First-principles data

| compound | system | method | remark | result |
|---|---|---|---|---|
| CH3CH* fragmentation step giving CH3* + CH* on an Rh(111) slab | - | optB88-vdW//rev-vdW-DF2 | not checked against measurements | ΔE of reaction with adsorbates at infinite separation -0.11 eV |
| amorphous HfO2 with 6.7 OH per nm² | reaction GaMe3 → GaMe2* + Me* (GaMe3 = trimethylgallium), 1.19 nm² cell | ωB97M-V//r2SCAN+rVV10 | not checked against measurements; one patch of a glass that a learned potential made | ΔE, separated reactants → adsorbed products -0.87 eV |
| step in which adsorbed CH3NC(CH)O and adsorbed O react to give adsorbed CH3NC(C)O and adsorbed OH on Ru(10-11) | - | RPBE//rev-vdW-DF2 | not checked against measurements | ΔE of reaction with adsorbates at infinite separation 0.29 eV |
| IrCl* → Ir* + Cl* on Ir(111) | - | RPBE//rev-vdW-DF2 | this method puts whole depositions too far uphill | ΔE of reaction with adsorbates at infinite separation 1.25 eV |
| decomposition of chemisorbed or physisorbed HCO to surface-bound CO and H on Al/Rh-terminated RhAl(110) | - | optB88-vdW//rev-vdW-DF2 | not checked against measurements | ΔE of reaction with adsorbates at infinite separation -0.91 eV |
| amorphous TiO2 with 4.1 OH/nm² | reaction MoCl5 → MoCl4* + Cl* at a full inhibitor layer of butylphosphonic acid (bound by BuPO3H2 + OH* → PC4H10O3* + H2O; 3.4 per nm²), less one molecule per cell,, 1.46 nm² cell | rev-vdW-DF2//r2SCAN+rVV10 | not checked against measurements; one patch of a glass that a learned potential made; the reference layer relaxed to a lower form | ΔE, separated reactants → adsorbed products -0.56 eV |
| dissociation of adsorbed NCHO into adsorbed NCO and H on Cu(111) | - | r2SCAN+rVV10//rev-vdW-DF2 | not checked against measurements | ΔE of reaction with adsorbates at infinite separation -0.52 eV |
| the reaction MoO(CH2CHCH2)* → MoO* + CH2CHCH2* on Mo(110) | - | r2SCAN+rVV10//rev-vdW-DF2 | this method puts whole depositions too far uphill | ΔE of reaction with adsorbates at infinite separation 0.42 eV |
| SiI3N(CH3)2* → N(CH3)2* + SiI3* on the Si-terminated TiSi(210) surface (b < c < a) | - | optB88-vdW//rev-vdW-DF2 | not checked against measurements; an adsorbate has partly split | ΔE of reaction with adsorbates at infinite separation -1.17 eV |
| step in which adsorbed WCl6 and adsorbed Si react to give adsorbed WCl5 and adsorbed SiCl on W(110) | - | RPBE//rev-vdW-DF2 | this method puts whole depositions too far uphill | ΔE of reaction with adsorbates at infinite separation -2.88 eV |
| Si(100)(2×1)-H, one H atop each dimer atom | etch step (*Si)SiH3 + *Si-H → *Si-*Si + SiH4(g), where the two that stay were already bonded before the step (SiH4 leaving, with a neighbour's H; once the site has reacted with 2 H2), 1.18 nm² cell | HSE06-D3(BJ)//r2SCAN+rVV10 with a CCSD(T) cluster correction | not checked against measurements | ΔE_rxn (to adsorbed products) 1.75 eV |
| decomposition of chemisorbed or physisorbed Ti(NH3)Br4 to surface-bound Ti(NH2)Br4 and H on N/Ti-terminated TiN(100) | - | optB88-vdW//rev-vdW-DF2 | this method puts whole depositions too far uphill | ΔE of reaction with adsorbates at infinite separation 0.75 eV |
| amorphous Al2O3 with 7.2 OH per nm² | reaction InMe3 → InMe2* + Me* (InMe3 = trimethylindium), 1.11 nm² cell | r2SCAN+rVV10 | not checked against measurements; one patch of a glass that a learned potential made; the slab has a lower form | ΔE_rxn (separated reactants → adsorbed products, surface annealed) -1.51 eV |
| dissociation of adsorbed AlH3(N(CH3)3) into adsorbed AlH3 and adsorbed N(CH3)3 on Al-terminated RuAl(100) | - | r2SCAN+rVV10//rev-vdW-DF2 | this method puts whole depositions too far uphill | ΔE of reaction with adsorbates at infinite separation 0.17 eV |
| a-Si:H with C_H = 10 at.% (simulation cell: H12Si108) | reaction Si-H + H2O → Si-OH + H2 of one molecule with one Si-H bond, lowest found in a search over such bonds | rev-vdW-DF2 on r2SCAN+rVV10 geometries | the same calculation in r2SCAN+rVV10 missed its lab check on reaction energies; a learned potential made the glass; some cells of the glass have a lower form | reaction energy ΔE (from the isolated molecule and bare glass, byproduct released as gas, negative if favorable) -0.74 eV |
| elementary step SiH3I* + * → SiH2I* + H* on Mo3Si(110) with Si termination | - | r2SCAN+rVV10//rev-vdW-DF2 | not checked against measurements | ΔE of reaction with adsorbates at infinite separation 0.40 eV |
| reaction Hf(N(CH3)2)3(NH2)* → Hf(N(CH3)2)3* + NH2* on Hf/N-terminated HfN(100) | - | r2SCAN+rVV10//rev-vdW-DF2 | this method puts whole depositions too far uphill; the program warned about an electronic state | ΔE of reaction with adsorbates at infinite separation 0.83 eV |
| Si40O70 model of amorphous SiOₓ with x = 1.75 | reaction Si-O + H2O → Si-OH + H-O of one molecule with one Si-O bond, at one 1.64 Å bond picked for a low transition state and for a low product, with the attacked Si bonded to 3 O and 1 Si, and the leaving O to 2 Si at an angle of 139° to the bond | PBE0-D3(BJ) on r2SCAN+rVV10 geometries | the same calculation in r2SCAN+rVV10 missed its lab check on reaction energies; the glass is a bond-switching model | ΔE_rxn (vs. free molecule + empty glass, negative = favourable) -0.62 eV |
| surface reaction C2H2* → CHC* + H* on the Al-terminated γ-TiAl(110) surface | - | r2SCAN+rVV10//rev-vdW-DF2 | not checked against measurements; the slab's lower magnetic state isn't used | ΔE of reaction with adsorbates at infinite separation -0.37 eV |
| dissociation of adsorbed AlCl2 into adsorbed AlCl and Cl on Ni(111) | - | rev-vdW-DF2 | this method puts whole depositions too far uphill | ΔE of reaction with adsorbates at infinite separation -0.25 eV |
| formation of SiI3* and an adsorbed fluorine atom from SiFI3* on silicon-terminated C49-type TiSi2(021) (Miller indices for a < c < b) | - | optB88-vdW//rev-vdW-DF2 | not checked against measurements; the surface itself rearranges; an adsorbate has partly split | ΔE of reaction with adsorbates at infinite separation -0.87 eV |
| hydroxylated monoclinic ZrO2(001), with 7.5 bridging OH per nm² | etch step *Zr + *OH + HF(g) → *Zr-F + H2O(g) (HF turning OH into H2O), 1.07 nm² cell | ωB97M-V//r2SCAN+rVV10 | not checked against measurements; other bonds change too | reaction energy ΔE = E(separated products) − E(separated reactants), best site found -0.46 eV |
| SiOCH, modeled as methylated amorphous SiO2 with 2.8 Si-CH3 and 1.4 OH per nm² | reaction O-H* + MoOCl4 → O-MoCl4(OH)*, 1.45 nm² cell | r2SCAN+rVV10 | not checked against measurements; one patch of a glass that a learned potential made; the slab may have a lower form | ΔE, separated reactants → adsorbed products 0.00 eV |
| the reaction Sc(N(CH3)2)3* → Sc(N(CH3)2)2* + N(CH3)2* on Al/Sc-terminated Al3Sc(111) | - | rev-vdW-DF2 | this method puts whole depositions too far uphill | ΔE of reaction with adsorbates at infinite separation 0.18 eV |
| dimerized Si0.5Ge0.5(100)-(2×1) with all dimer atoms singly capped by chlorine | etch step (*Ge)(*Si)(*SiCl)GeCl + HCl(g) → (*Ge)(*SiCl)GeCl2 + *SiH (HCl breaking the Ge-Si back bond), at the Ge that starts bonded to Cl at 2.16, Si at 2.41, Si at 2.47 and Ge at 2.44 Å, whose 2.41 Å bond breaks, 1.22 nm² cell | r2SCAN+rVV10 | not checked against measurements; one random arrangement of the alloy; other bonds change too; the product probably lies well above its usual form | ΔE (separated reactants → product) 0.86 eV |
| reaction Ta(N(CH3)2)2* → Ta(CH3NCH2)(N(CH3)2)* + H* on Al-terminated Al3Ta(110) | - | rev-vdW-DF2 | this method puts whole depositions too far uphill | ΔE of reaction with adsorbates at infinite separation 0.00 eV |
| reaction Cu(cyclo[CCH2CH2CHCHCH2CH2CH])(hfac)* → Cu(hfac)* + cyclo[CCH2CH2CHCHCH2CH2CH]* on Al-terminated θ-CuAl2(001) | hfac: hexafluoroacetylacetonate | RPBE//rev-vdW-DF2 | this method puts whole depositions too far uphill; the surface itself rearranges | ΔE of reaction with adsorbates at infinite separation -0.57 eV |
| bond cleavage in Ta(NH2)I2* yielding Ta(NH)I2* + H* on ε-TaN(10-11) terminated by N atoms | - | RPBE//rev-vdW-DF2 | this method puts whole depositions too far uphill | ΔE of reaction with adsorbates at infinite separation -1.33 eV |
| β-Si3N4(0001) with 6.0 NH2 and 6.0 NH per nm² | etch step (*N)2SiF2 + HF(g) + iPrOH(g) → (*N)SiF3 + *NH + CH3(CH(CH3)(OH))(g) (HF breaking the Si-N back bond, with iPrOH as the proton's relay; once the site has reacted with 1 HF; the site also has a dative bond to *NH2), 1.50 nm² cell | RPBE//r2SCAN+rVV10 | not checked against measurements | relative energy of the separated products (separated reactants = 0) 0.37 eV; reaction energy before product desorption (relative to isolated reactants) 0.32 eV |
| H-covered Si(001)-2×1, with one C atom in the nearest like top site that isn't bonded to the site | reaction H* + H* → H2(g) (recombinative desorption) at the two atoms of one dimer (Si-H and Si-H), 2.36 nm² cell | HSE06-D3(BJ)//r2SCAN+rVV10 with a CCSD(T) cluster correction | not checked against measurements | reaction energy to the separated products 2.13 eV; reaction energy with products still adsorbed 2.12 eV; product desorption energy 0.01 eV |
| reaction Al(CH3CH(CH2)CH3)2(CH2CHCH2)* → Al(CH3CH(CH2)CH3)2* + CH2CHCH2* on Al/Co-terminated CoAl(110) | - | optB88-vdW//rev-vdW-DF2 | this method puts whole depositions too far uphill; a bond is so stretched that an adsorbate may be little more than its pieces; the program warned about an electronic state | ΔE of reaction with adsorbates at infinite separation -0.24 eV |
| the reaction Ti(C2H5)(CH3)Cl2* → Ti(C2H4)(CH3)Cl2* + H* on Al-terminated Al3Ti(110) | - | RPBE//rev-vdW-DF2 | this method puts whole depositions too far uphill | ΔE of reaction with adsorbates at infinite separation 0.50 eV |